GGA-PBEsol run on Ag₂Te₂S [C2/m], -1.5% uniaxial deformation along [010] finished: DOS near E_F (about ±0.2 eV) = 0.419 states/eV per atom, ΔE vs. the undeformed cell = 0.212 meV/atom, uniaxial stress (+ tensile, − compressive) = -0.240 GPa
N12 run on Eu₂BiSb₂ [Immm] finished: DOS near E_F (about ±0.2 eV) = 1.065 states/eV per atom, spin polarization ratio near the Fermi energy = 65.05 %, largest local spin magnetic moment μ_spin = 6.614 μ_B